HSE06 predicts that a neutral missing nitrogen atom in CsNiC$_{2}$N$_{2}$Br in I4/mmm, no. 139 (28 atoms/cell) has a calculated largest energy gap near the Fermi level of 2.422 eV, a calculated energy gap between occupied and unoccupied states of 2.422 eV, a M$_{tot}$ per cell of 5 μ_B and a maximum site-projected spin moment of 1.713 μ_B. MACE-MPA-0 (machine-learned potential) gives tantalum at the titanium position in perovskite Ti$_{3}$AlC (on 1 of 24 sublattice sites) a substitutional energy of 0.37 eV. SevenNet-l3i5 (machine-learned potential) gives a neutral missing nickel atom in Zr$_{2}$Ni$_{2}$Sn in P4$_{2}$/mnm, no. 136 (40-atom simulation cell, with respect to the elemental phases) a defect formation enthalpy ΔH$_{f}$ of 1.18 eV. PET-MAD-S 1.6 (machine-learned potential) predicts that TlLaCu$_{2}$Cl$_{6}$ in R-3, no. 148 has a volume per atom of 30.7 Å³/atom. EAM (force field) predicts that ordered Zr$_{0.2}$Ti$_{0.8}$ in I4/m, no. 87 has a Voigt–Reuss–Hill shear modulus of 31.19 GPa, an isotropic Young's modulus in the Voigt–Reuss–Hill (VRH) scheme of 84.63 GPa, a single-crystal elastic constant C11 of 131.6 GPa, a single-crystal elastic constant C12 of 73.99 GPa, a single-crystal elastic constant C13 of 90.01 GPa and a single-crystal elastic constant C33 of 115.0 GPa. vdW-DF3-opt2 predicts that a neutral missing silicon atom (next to 2 Si and 2 Te) in a sheet of Si$_{2}$Te (24-atom host supercell, Si-rich regime) (remark: doubtful: it includes the strain energy of another functional's geometry) has a defect formation enthalpy ΔH$_{f}$ of 0.80 eV. HSE06 predicts that ordered Hf$_{0.5}$Ti$_{0.5}$WO$_{4}$ in Imm2, no. 44 (remark: doubtful: the average over energy may be far from the value at the Fermi level itself, and can even change the other way) has a DOS within ~0.4 eV of E$_{F}$ of 0.146 states/eV per atom. HSE06 predicts that a (110) film of Y5RuCu4 (about 7 Å thick, with Pd for the outermost Cu) has a DOS within ~0.2 eV of E$_{F}$ of 0.574 states/eV per atom. r2SCAN predicts that the (11-20) Pb$_{4}$SnSe$_{4}$Te surface in R-3m, no. 166 (slab thickness = 4.3 Å) has a CBM depth below vacuum of 3.27 eV. PET-OMat-S (machine-learned potential) predicts that a neutral interstitial krypton atom in ordered Ga$_{0.5}$Al$_{0.5}$As in P1, no. 1 (24-atom simulation cell, with respect to the elemental phases) has a defect formation enthalpy ΔH$_{f}$ of 5.11 eV. HSE06 predicts that the (100) Pt$_{4}$Cu$_{5}$Ge surface in P-1, no. 2 (slab thickness = 8.5 Å) (remark: doubtful: the average over energy may be far from the value at the Fermi level itself, and can even change the other way) has a DOS within ~0.2 eV of E$_{F}$ of 0.254 states/eV per atom. r2SCAN predicts that Zn substituting for Al in WFe4Al in F-43m (1 in 4) has a substitutional energy of 0.94 eV. r2SCAN predicts that Sc4BiTe2Se in I4/mmm has a DOS within ~0.4 eV of E$_{F}$ of 0.622 states/eV per atom and a mixing energy relative to Sc$_{4}$BiTe$_{3}$ and Sc$_{4}$BiSe$_{3}$ in the I4/mmm structure of 15.61 meV/atom. r2SCAN predicts that ordered Mg$_{1.5}$Zn$_{4.5}$Al in Immm, no. 71 has a DOS within ~0.4 eV of E$_{F}$ of 0.279 states/eV per atom. PBEsol gives a neutral Si vacancy (next to 2 Hf, 6 Ni and 1 Ti) in Hf2TiNi4Si4 in Immm (33-atom cell, from the pure elements) a defect formation enthalpy ΔH$_{f}$ of 3.79 eV. r2SCAN+rVV10 predicts that cobalt at the nickel position in Hf$_{3}$Fe$_{2}$Ni in P4/mmm, no. 123 (on 1 of 4 sublattice sites) has a substitutional energy of 0.21 eV. PBEsol predicts that a neutral Cd vacancy in OsCd2C6N6 in P-31m (30-atom cell) has a M$_{tot}$ per cell of 2 μ_B and a maximum site-projected spin moment of 0.351 μ_B. HISS gives Sr$_{2}$TaNb$_{4}$CO$_{8}$ in Imma, no. 74 (pair in the close arrangement) a DOS within ~0.4 eV of E$_{F}$ of 0.139 states/eV per atom. HSE06 gives the (100) surface of MnGaGe in I4/mmm (7.8 Å film) a DOS within ~0.2 eV of E$_{F}$ of 0.315 states/eV per atom and a maximum site-projected spin moment of 4.289 μ_B. SevenNet-l3i5 (machine-learned potential) gives Mg2Zn8Se2Te3S5 in Pm a v$_{t}$ (polycrystal) of 2.134 km/s and a Debye temperature Θ$_{D}$ from the average sound velocity of 246.6 K. LDA (VWN) gives RhPtCu$_{4}$ in P4/mmm, no. 123 a DOS within ~0.2 eV of E$_{F}$ of 0.777 states/eV per atom. rVV10 predicts that bismuth at the molybdenum position in epsilon-MoO$_{3}$ (25% Bi-doped) (remark: doubtful: differences from other cells or methods may come from unequal k-meshes, smearings or other settings) has a maximum site-projected spin moment of 0.750 μ_B. HSE06 gives the (10-10) surface of GdLa2O3 in P-3m1 (12.2 Å film) a calculated band gap of 0.00 eV. MS-PBEl predicts that a neutral missing scandium atom (13-fold site) in Sc$_{3}$Ru$_{2}$Au in P4/mmm, no. 123 (24 atoms/cell) has a DOS within ~0.4 eV of E$_{F}$ of 0.498 states/eV per atom. HSE06 predicts that the (010) Fe$_{2}$P$_{2}$O$_{7}$ surface in P2$_{1}$/c, no. 14 (slab thickness = 14.7 Å) has a VBM depth below vacuum of 5.86 eV. rev-vdW-DF2 predicts that Y$_{4}$Al$_{3}$FeI$_{4}$ in Cm, no. 8 has a DOS within ~0.4 eV of E$_{F}$ of 0.575 states/eV per atom, a spin polarisation in the vicinity of the Fermi level of -4.88 %, a maximum site-projected spin moment of 0.548 μ_B and a mixing energy relative to YAlI and YFeI in the P-3m1 structure of 36.99 meV/atom. HSE06 predicts that the (010) Ba$_{2}$SbSnP surface in P2$_{1}$/m, no. 11 (slab thickness = 9.2 Å) has a VBM depth below vacuum of 3.78 eV. PBEsol predicts that Sc$_{6}$RuCo in I4/mmm, no. 139 has a lattice parameter along the a axis of 4.448 angstrom, a unit cell dimension c of 16.00 angstrom, a calculated density of 4.507 g/cm3, a ⟨d$_{NN}$⟩ of 2.809 angstrom and a shortest interatomic distance d$_{min}$ of 2.697 angstrom. HSE06 predicts that the (010) ordered ScPtGa$_{1.5}$Al$_{0.5}$ surface in Cm, no. 8 (slab thickness = 4.2 Å) has an electron work function of 4.29 eV. r2SCAN predicts that CaMg$_{5}$Pt$_{6}$ in Cmmm, no. 65 has a lattice parameter along the a axis of 4.282 angstrom, a cell parameter along the b axis of 12.85 angstrom, a unit cell dimension c of 7.093 angstrom, a calculated density of 11.33 g/cm3, a ⟨d$_{NN}$⟩ of 2.723 angstrom and a shortest interatomic distance d$_{min}$ of 2.702 angstrom. PET-OMat-S (machine-learned potential) predicts that CaPb$_{4}$Te$_{4}$Se in I4/m, no. 87 has a single-crystal elastic constant C44 of 11.31 GPa, a largest normal-mode wavenumber at the simulation cell's Brillouin-zone center of 164.2 cm-1, a mixing energy relative to CaPb$_{4}$Te$_{5}$ and CaPb$_{4}$Se$_{5}$ in the I4/m structure of 8.332 meV/atom, a ν$_{VRH}$ of 0.277, an isotropic aggregate V$_{P}$ of 3.009 km/s and a v$_{t}$ (polycrystal) of 1.673 km/s. HSE06 gives the (010) In$_{2}$MnTeO$_{8}$ surface in Cmmm, no. 65 (slab thickness = 10.4 Å) a net magnetization of 0.25 μB/atom.